Relaxed structures from a DFT study of Ce on Ga's site in GaAl3P4 (P-43m)

They can include metastable forms and reference structures, such as a clean host or a free molecule. Learned potentials proposed many of the starting structures, and made any amorphous part.

A periodic cell (Al18CeGa5P24, charge +1), relaxed in HSE06:
48
Lattice="-5.4726 -5.4726 5.4726 -5.4726 5.4726 5.4726 -5.4726 0 -10.9453" pbc="T T T"
P -6.813 1.342 -6.876
P -9.587 -1.378 -6.829
Al -8.124 -2.66 -5.478
Ga -5.444 0.009 -5.501
Al -8.148 2.681 -5.468
P -6.791 -1.323 -4.099
P -9.566 1.367 -4.113
P -12.421 3.962 -3.992
P -9.379 -3.92 -3.919
Al -13.619 -0.003 -2.784
Al -2.8 -0.012 -2.817
Al -10.94 -2.66 -2.674
Al -5.46 -2.727 -2.739
Al -8.197 0.014 -2.744
Al -10.919 2.686 -2.695
P -4.089 -1.369 -1.379
P -6.839 1.389 -1.391
P -9.559 4.099 -1.378
P -6.812 -4.074 -1.339
P -9.561 -1.316 -1.342
P -12.313 1.346 -1.343
Ga -5.471 0.014 -0.055
Al -8.204 -2.713 -0.006
Ga -10.93 0.015 0.035
Al -8.202 2.733 -0.006
P -9.593 -4.074 1.327
P -6.844 -1.313 1.323
P -4.088 1.343 1.322
P -12.313 -1.366 1.362
P -9.567 1.389 1.376
P -6.842 4.101 1.363
Al -10.946 -2.726 2.726
Al -5.466 -2.657 2.654
Al -8.208 0.014 2.729
Al -5.485 2.678 2.671
Al -13.602 -0.012 2.803
Al -2.774 -0.003 2.757
P -7.022 -3.92 3.906
P -3.965 3.946 3.958
P -9.611 -1.323 4.086
P -6.835 1.367 4.096
Ce -5.449 -5.372 5.45
Al -8.276 -2.661 5.464
Ga -10.957 0.011 5.484
Ga -5.462 0.012 5.461
Al -8.246 2.686 5.454
P -6.81 -1.377 6.807
P -9.587 1.346 6.86

A periodic cell (Al18CeGa5P24, net moment 1 μB), relaxed in HSE06:
48
Lattice="-5.4726 -5.4726 5.4726 -5.4726 5.4726 5.4726 -5.4726 0 -10.9453" pbc="T T T"
P -6.813 1.327 -6.878
Ce -10.958 -5.401 -5.453
Al -8.138 -2.672 -5.463
Ga -5.44 0.009 -5.512
Al -8.16 2.672 -5.482
P -6.783 -1.316 -4.11
P -9.575 1.36 -4.109
P -9.343 -3.88 -3.875
Al -13.634 -0.021 -2.762
Al -2.796 0.001 -2.81
Al -10.932 -2.67 -2.677
Al -5.471 -2.73 -2.734
Al -8.203 0.003 -2.745
Al -10.943 2.664 -2.68
P -4.086 -1.38 -1.383
P -6.839 1.383 -1.397
P -9.562 4.086 -1.381
P -6.813 -4.084 -1.323
P -9.577 -1.31 -1.327
P -12.314 1.323 -1.313
Ga -5.468 0.007 -0.068
Al -8.204 -2.707 -0.004
Al -8.208 2.721 -0.006
Ga -10.941 0.002 0.06
P -9.597 -4.082 1.315
P -6.832 -1.307 1.317
P -4.096 1.328 1.31
P -12.327 -1.381 1.374
P -9.574 1.383 1.387
P -6.855 4.084 1.369
Al -10.943 -2.731 2.724
Al -5.48 -2.672 2.667
Al -8.209 0.002 2.734
Al -5.472 2.671 2.677
Al -13.616 0.001 2.801
Al -2.788 -0.025 2.762
P -7.062 -3.887 3.868
P -3.941 3.902 3.932
P -4.129 -1.379 4.129
P -9.626 -1.32 4.099
P -6.839 1.359 4.101
Al -8.272 -2.674 5.451
Ga -10.972 0.002 5.502
Ga -5.473 -0.004 5.471
Al -8.262 2.665 5.472
P -6.818 -1.379 6.813
P -9.605 1.322 6.867
P -7.024 3.878 7.025

A periodic cell (Al18CeGa5P24, charge -1, net moment 2 μB), relaxed in HSE06:
48
Lattice="-5.4726 -5.4726 5.4726 -5.4726 5.4726 5.4726 -5.4726 0 -10.9453" pbc="T T T"
P -6.821 1.325 -6.883
Al -8.125 -2.673 -5.465
Ga -5.446 0.014 -5.511
Al -8.154 2.68 -5.48
Ce -10.98 -5.407 -5.435
P -6.789 -1.313 -4.099
P -9.577 1.36 -4.119
P -9.339 -3.884 -3.884
P -12.509 3.866 -3.9
Al -13.626 -0.039 -2.765
Al -2.785 0.004 -2.802
Al -10.928 -2.669 -2.671
Al -8.208 0.022 -2.747
Al -10.927 2.666 -2.677
Al -5.477 2.729 -2.746
P -4.086 -1.379 -1.388
P -6.843 1.384 -1.389
P -9.554 4.092 -1.379
P -6.808 -4.08 -1.321
P -9.564 -1.312 -1.33
P -12.309 1.319 -1.324
Ga -5.467 0.005 -0.062
Al -8.206 -2.722 -0.003
Al -8.21 2.71 -0.006
Ga -10.94 0.002 0.055
P -9.604 -4.08 1.321
P -6.846 -1.306 1.318
P -4.096 1.332 1.318
P -12.325 -1.381 1.378
P -9.575 1.384 1.386
P -6.86 4.088 1.365
Al -5.476 -2.66 2.652
Al -8.201 0.017 2.737
Al -10.946 2.733 2.735
Al -5.479 2.691 2.679
Al -13.616 0.012 2.794
Al -2.802 -0.041 2.765
P -7.054 -3.882 3.862
P -3.939 3.91 3.936
P -4.132 -1.391 4.133
P -9.625 -1.316 4.082
P -6.832 1.363 4.103
Al -8.279 -2.666 5.442
Ga -10.967 0.002 5.5
Ga -5.479 -0.024 5.47
Al -8.26 2.676 5.464
P -6.822 -1.395 6.813
P -9.595 1.321 6.864

A periodic cell (Al18CeGa5P24, charge +2, net moment 1 μB), relaxed in HSE06:
48
Lattice="-5.4726 -5.4726 5.4726 -5.4726 5.4726 5.4726 -5.4726 0 -10.9453" pbc="T T T"
P -6.896 1.329 -6.854
P -9.599 -1.458 -6.803
Ce -10.952 -4.721 -5.458
Al -8.053 -2.702 -5.503
Ga -5.474 -0.004 -5.529
Al -8.251 2.746 -5.495
P -6.79 -1.348 -4.078
P -9.577 1.354 -4.126
P -12.284 4.111 -4.124
P -9.19 -3.859 -3.709
Al -2.858 -0.12 -2.902
Al -8.206 0.015 -2.767
Al -10.941 2.726 -2.773
Al -5.478 2.711 -2.766
Al -13.65 -0.09 -2.742
Al -10.977 -2.682 -2.597
P -4.088 -1.396 -1.368
P -12.282 1.317 -1.401
P -6.837 1.359 -1.392
P -9.581 4.059 -1.362
P -9.543 -1.326 -1.348
Ga -5.457 0.004 -0.053
Al -8.198 -2.735 -0.014
Ga -10.937 0.007 0.039
Al -8.199 2.698 -0.011
P -9.618 -4.091 1.284
P -12.311 -1.399 1.348
P -6.856 -1.338 1.339
P -6.82 4.058 1.341
P -4.115 1.319 1.386
P -9.559 1.364 1.375
Al -5.409 -2.693 2.586
Al -2.752 -0.093 2.728
Al -8.191 0.016 2.747
Al -10.919 2.715 2.742
Al -5.456 2.736 2.759
Al -13.541 -0.124 2.877
P -7.208 -3.858 3.69
P -9.615 -1.344 4.054
P -6.819 1.353 4.104
P -12.254 1.382 4.158
Al -8.351 -2.695 5.478
Ga -10.93 -0.007 5.504
Ga -5.465 -0.012 5.465
Al -8.156 2.736 5.471
P -6.8 -1.465 6.786
P -9.506 1.321 6.83
P -9.601 -1.339 9.586

A periodic cell (Al18CeGa5P24, charge +1), relaxed in DD-RSH-CAM:
48
Lattice="-5.4726 -5.4726 5.4726 -5.4726 5.4726 5.4726 -5.4726 0 -10.9453" pbc="T T T"
P -6.815 1.349 -6.875
P -9.583 -1.372 -6.832
Ce -10.934 -5.4 -5.478
Al -8.132 -2.666 -5.486
Ga -5.44 0.011 -5.497
Al -8.15 2.687 -5.466
P -6.799 -1.328 -4.103
P -9.562 1.373 -4.108
P -12.427 3.958 -3.987
P -9.401 -3.934 -3.943
Al -13.623 0.01 -2.778
Al -2.792 -0.006 -2.812
Al -10.942 -2.662 -2.682
Al -5.462 -2.725 -2.743
Al -8.194 0.012 -2.745
Al -10.915 2.684 -2.689
P -6.819 -4.069 -1.35
P -4.084 -1.371 -1.387
P -9.558 -1.323 -1.351
P -6.84 1.393 -1.396
P -9.554 4.097 -1.381
P -12.308 1.347 -1.341
Ga -5.472 0.012 -0.056
Al -8.2 -2.71 -0.008
Ga -10.924 0.011 0.038
Al -8.2 2.732 -0.008
P -9.583 -4.068 1.332
P -6.839 -1.323 1.331
P -4.088 1.349 1.324
P -12.316 -1.368 1.368
P -9.561 1.395 1.38
P -6.847 4.1 1.365
Al -10.942 -2.726 2.725
Al -5.456 -2.664 2.663
Al -8.206 0.011 2.724
Al -5.485 2.685 2.671
Al -13.61 -0.007 2.794
Al -2.777 0.007 2.761
P -6.995 -3.937 3.925
P -3.976 3.962 3.97
P -9.602 -1.329 4.082
P -6.84 1.374 4.088
Al -8.252 2.685 5.449
Al -8.267 -2.665 5.463
Ga -10.96 0.009 5.476
Ga -5.464 0.017 5.461
P -6.819 -1.37 6.814
P -9.588 1.346 6.856

A periodic cell (Al18CeGa5P24, net moment 1 μB), relaxed in DD-RSH-CAM:
48
Lattice="-5.4726 -5.4726 5.4726 -5.4726 5.4726 5.4726 -5.4726 0 -10.9453" pbc="T T T"
P -6.811 1.325 -6.887
Al -8.132 -2.665 -5.461
Ga -5.437 0.005 -5.512
Al -8.154 2.667 -5.487
Ce -10.959 -5.402 -5.45
P -6.782 -1.317 -4.099
P -9.571 1.368 -4.105
P -9.342 -3.87 -3.876
P -12.497 3.869 -3.92
Al -13.634 -0.03 -2.766
Al -2.793 0.005 -2.808
Al -10.929 -2.663 -2.671
Al -5.464 -2.73 -2.735
Al -8.205 0.005 -2.746
Al -10.946 2.657 -2.675
P -4.079 -1.383 -1.385
P -6.846 1.385 -1.398
P -9.557 4.081 -1.388
P -6.815 -4.078 -1.332
P -9.569 -1.308 -1.324
P -12.327 1.321 -1.317
Ga -5.467 0.007 -0.069
Al -8.205 -2.712 -0.004
Al -8.208 2.723 -0.005
Ga -10.945 0.004 0.062
P -9.596 -4.077 1.322
P -6.843 -1.307 1.315
P -4.085 1.325 1.311
P -12.333 -1.385 1.376
P -9.566 1.384 1.39
P -6.858 4.08 1.375
Al -10.949 -2.732 2.725
Al -5.483 -2.664 2.662
Al -8.206 0.006 2.736
Al -5.468 2.665 2.67
Al -13.617 0.005 2.797
Al -2.788 -0.032 2.764
P -7.062 -3.877 3.868
P -3.942 3.894 3.932
P -4.13 -1.385 4.13
P -9.627 -1.32 4.089
P -6.841 1.369 4.097
Al -8.277 -2.668 5.449
Ga -10.975 0.001 5.501
Ga -5.473 0.003 5.471
Al -8.267 2.659 5.476
P -6.817 -1.386 6.812
P -9.607 1.322 6.876

A periodic cell (Al18CeGa5P24, charge -1, net moment 2 μB), relaxed in DD-RSH-CAM:
48
Lattice="-5.4726 -5.4726 5.4726 -5.4726 5.4726 5.4726 -5.4726 0 -10.9453" pbc="T T T"
Ce -5.492 0.01 -10.907
P -6.81 1.331 -6.884
Al -8.156 -2.688 -5.475
Ga -5.437 0.007 -5.506
Al -8.157 2.661 -5.491
P -6.794 -1.327 -4.114
P -9.569 1.374 -4.1
P -9.344 -3.888 -3.882
P -12.532 3.861 -3.883
Al -13.634 0.004 -2.769
Al -2.794 -0.001 -2.808
Al -10.936 -2.681 -2.697
Al -5.468 -2.714 -2.739
Al -8.202 0 -2.747
Al -10.949 2.648 -2.673
P -4.078 -1.381 -1.382
P -6.846 1.388 -1.4
P -9.562 4.084 -1.391
P -6.812 -4.07 -1.331
P -9.575 -1.318 -1.338
P -12.32 1.318 -1.311
Ga -5.472 0.001 -0.066
Al -8.204 -2.694 -0.006
Al -8.209 2.737 -0.01
Ga -10.934 -0.001 0.062
P -9.593 -4.068 1.323
P -6.832 -1.318 1.327
P -4.09 1.337 1.31
P -12.334 -1.383 1.374
P -9.563 1.389 1.39
P -6.858 4.083 1.375
Al -10.948 -2.717 2.724
Al -5.472 -2.68 2.687
Al -8.205 -0.007 2.734
Al -5.465 2.673 2.678
Al -13.608 0.004 2.805
Al -2.795 0.003 2.766
P -7.05 -3.894 3.879
P -3.909 3.899 3.906
P -4.133 -1.369 4.132
P -9.618 -1.329 4.092
P -6.85 1.378 4.092
Al -8.254 -2.679 5.453
Ga -10.976 -0.008 5.491
Ga -5.477 0.023 5.467
Al -8.267 2.66 5.478
P -6.817 -1.37 6.809
P -9.614 1.324 6.869

A periodic cell (Al18CeGa5P24, charge +2, net moment 1 μB), relaxed in DD-RSH-CAM:
48
Lattice="-5.4726 -5.4726 5.4726 -5.4726 5.4726 5.4726 -5.4726 0 -10.9453" pbc="T T T"
P -6.899 1.326 -6.86
P -9.596 -1.455 -6.806
Ce -10.953 -4.761 -5.452
Al -8.047 -2.695 -5.513
Ga -5.47 -0.003 -5.533
Al -8.248 2.738 -5.496
P -6.787 -1.349 -4.076
P -9.572 1.353 -4.123
P -12.298 4.087 -4.112
P -9.15 -3.796 -3.672
Al -2.848 -0.113 -2.892
Al -8.204 0.014 -2.767
Al -10.94 2.717 -2.772
Al -5.478 2.711 -2.769
Al -13.652 -0.092 -2.741
Al -10.988 -2.677 -2.595
P -4.081 -1.399 -1.37
P -12.283 1.315 -1.402
P -6.84 1.364 -1.398
P -9.579 4.053 -1.367
P -6.791 -4.086 -1.322
P -9.539 -1.328 -1.35
Ga -5.458 0.005 -0.058
Al -8.199 -2.734 -0.011
Ga -10.938 0.007 0.044
Al -8.198 2.697 -0.011
P -9.612 -4.092 1.29
P -12.317 -1.404 1.349
P -6.857 -1.34 1.34
P -6.824 4.054 1.347
P -4.114 1.319 1.385
P -9.555 1.367 1.38
Al -5.403 -2.691 2.585
Al -2.755 -0.095 2.724
Al -8.193 0.013 2.746
Al -10.916 2.716 2.744
Al -5.457 2.729 2.756
Al -13.55 -0.122 2.868
P -7.23 -3.812 3.669
P -9.617 -1.345 4.053
P -6.824 1.353 4.1
P -4.118 4.112 4.104
Al -8.354 -2.691 5.484
Ga -10.936 -0.008 5.505
Ga -5.466 -0.011 5.465
Al -8.16 2.727 5.47
P -6.804 -1.462 6.789
P -9.506 1.319 6.831
